Simulation summary

Task: estimate the DFT (PBEsol) result for Al3InO6 in R-3.
Answer: bulk modulus 171 GPa

Task: estimate the HSE03 result for Ge3O8Si in C2/m.
Answer: calculated band gap Eg 3.5 eV

Q: What does DFT (r2SCAN) give for KMgNiO6I in P312?
A: The highest spin magnetic moment among all atomic sites is 1.646 μ_B.

Task: estimate the HSE06@PBE result for greenockite (cadmium sulphide).
Answer: calculated direct band gap 2.082 eV
Experimentally, it has a band gap of 2.4 eV (greenockite).

Q: What does DFT (LDA) give for AsCa2Cl in P3m1?
A: The calculated direct band gap is 1.588 eV.

Q: What does DFT (PBEsol) give for C3MoTa2 in C2/m (-1.5% uniaxial strain parallel to [001])?
A: The electronic DOS in a window of about ±0.4 eV centered on the Fermi energy is 0.392 states/eV per atom, the strain energy is 3.575 meV/atom and the applied uniaxial stress (σ > 0 for tension) is -7.194 GPa.

Q: What does SevenNet-0 (machine-learned potential) give for AlGaIn2O6 in P-6m2?
A: The elastic stiffness c44 is 86.03 GPa, the Poisson's ratio νH in the Hill approximation is 0.322, the polycrystalline longitudinal sound velocity is 6.651 km/s, the vt (polycrystal) is 3.410 km/s and the Debye temperature from elastic wave velocities is 502.0 K.

Task: estimate the DFT (PBE) result for Co3Ge2RuSi2 in Cm ((001) in-plane biaxial strain of -1%).
Answer: volume per atom 13 Å^3/atom

Task: estimate the DFT (PBEsol) result for sodium hydrogen difluoride in R-3m (-3.6% [0001] uniaxial strain, lateral dimensions fixed) (remark: without LO-TO splitting).
Answer: highest-frequency Γ mode without LO–TO splitting 1935 cm^-1
Experiment gives unstrained NaHF2 (R-3m) a highest zone-centre phonon of 1500 cm⁻¹ (A2u, HF2 asymmetric stretch, broad band, vibrational and neutron spectroscopy).

Q: What does DFT (PBEsol) give for Al3Ga4N7 in R3m?
A: The calculated direct band gap is 2.424 eV.

Q: What does vdW-DF-C09 give for GeSiTi in C2/c (-1% uniaxial strain parallel to [001])?
A: The electronic DOS in a window of about ±0.2 eV centered on the Fermi energy is 0.363 states/eV per atom.

Task: estimate the DFT (PBE) result for La2Mo3O10Zn in I-4m2 (at the lattice parameters of La2ZnTi3O10).
Answer: mean nearest-neighbour distance 2.021 Å and mean radius of the first coordination shell around the molybdenum site 1.944 Å

Task: estimate the rev-vdW-DF2 result for ReSe4V in P-6m2 (pressure: 3 GPa).
Answer: volume change -6.545 %

Task: estimate the DFT (PBEsol) result for L12 Ni3Pt.
Answer: electronic DOS in a window of about ±0.2 eV centered on the Fermi energy 1.628 states/eV per atom, spin polarization ratio near the Fermi energy -64.36 % and highest spin magnetic moment among all atomic sites 0.679 μ_B

Task: estimate the DFT (PBE) result for AlN2Sc in P3m1.
Answer: low-frequency dielectric constant 12

Task: estimate the DFT (PBE) result for NbO6Sr2Zr in I4/m ((100) in-plane biaxial strain of +1.2%).
Answer: volume per atom 14 Å^3/atom

Task: estimate the RPBE result for Co3O2F4 in Pmn21 (remark: not the ground state).
Answer: highest spin magnetic moment among all atomic sites 2.577 μ_B

Q: What does PBE+U give for NbNiO6Sr2 in Fm-3m?
A: The ΔHf is -2.7 eV atom⁻¹.

Q: What does DFT (PBEsol) give for Ba2NbO6Sn in P4/mmm (pressure: 5 GPa)?
A: The volume per atom is 14 Å^3/atom.

Task: estimate the DFT (PBEsol) result for BaAlGe in P-6m2 (+0.75% biaxial strain in the (0001) plane).
Answer: lowest optical-branch frequency at the BZ center (negative for an imaginary mode) 44.75 cm^-1

Task: estimate the DFT (PBEsol) result for AlAs4GaIn2 in P-42m (+0.8% uniaxial strain parallel to [001]).
Answer: calculated direct band gap 0.204 eV

Task: estimate the DFT (PBEsol) result for GePdRu in P4/nmm.
Answer: ΔHf -0.1 eV atom⁻¹

Task: estimate the PBE+U result for AgMnO8Si3 in Pc.
Answer: ΔHf -2.6 eV atom⁻¹

Q: What does RPBE give for N4VZr3 in Pm-3m?
A: The magnetic moment per atom is 0.0 μB/atom.